Computed values

Ta4P5 [I4/m]
functional: SevenNet-l3i5 (machine-learned potential)
arithmetic mean of the Voigt and Reuss shear moduli: 36.27 GPa
E_VRH: 99.17 GPa
C11: 198.6 GPa
C12: 150.8 GPa
C13: 45.56 GPa
C33: 244.9 GPa

PbCd2SnS4 [Pmmm]
functional: SevenNet-l3i5 (machine-learned potential)
arithmetic mean of the Voigt and Reuss shear moduli: 25.68 GPa
E_VRH: 67.33 GPa
Poisson's ratio (Voigt–Reuss–Hill average): 0.311
polycrystalline P-wave velocity: 3.938 km s⁻¹
isotropic aggregate VS: 2.063 km s⁻¹
Debye temperature from elastic constants: 240.3 K

Pt8Pb [I4/mmm]
functional: SevenNet-l3i5 (machine-learned potential)
arithmetic mean of the Voigt and Reuss shear moduli: 32.80 GPa
E_VRH: 93.17 GPa
C11: 233.3 GPa
C12: 165.3 GPa
C13: 181.7 GPa
C33: 236.5 GPa

InGa2TiP4 [P-42m]
functional: PET-OMat-S (machine-learned potential)
arithmetic mean of the Voigt and Reuss shear moduli: 25.64 GPa
E_VRH: 68.13 GPa
C11: 86.08 GPa
C12: 50.55 GPa
C13: 56.62 GPa
C33: 99.74 GPa

TiNi2Al5 [P2/m]
functional: EAM (force field)
arithmetic mean of the Voigt and Reuss shear moduli: 38.81 GPa
E_VRH: 100.4 GPa
Poisson's ratio (Voigt–Reuss–Hill average): 0.293
polycrystalline P-wave velocity: 5.732 km s⁻¹
isotropic aggregate VS: 3.102 km s⁻¹
Debye temperature from elastic constants: 413.8 K

MnCo4Pd4 [I4/mmm], on the lattice of MnCo4Ni4
functional: MACE-MPA-0 (machine-learned potential)
arithmetic mean of the Voigt and Reuss shear moduli: 149.3 GPa
E_VRH: 401.8 GPa
C11: 691.5 GPa
C12: 260.8 GPa
C13: 365.1 GPa
C33: 538.7 GPa

Hf4GaC2Te [P-6m2]
functional: PET-OMat-S (machine-learned potential)
arithmetic mean of the Voigt and Reuss shear moduli: 89.55 GPa
E_VRH: 219.9 GPa
C11: 251.9 GPa
C12: 71.67 GPa
C13: 84.37 GPa
C33: 227.5 GPa

Ni2AgAl5 [Imm2]
functional: EAM (force field)
remark: doubtful: it relaxed to a cell whose proportions differ from the given one's by over 8%
arithmetic mean of the Voigt and Reuss shear moduli: 36.29 GPa
E_VRH: 97.31 GPa
Poisson's ratio (Voigt–Reuss–Hill average): 0.341
polycrystalline P-wave velocity: 5.578 km s⁻¹
isotropic aggregate VS: 2.740 km s⁻¹
Debye temperature from elastic constants: 367.7 K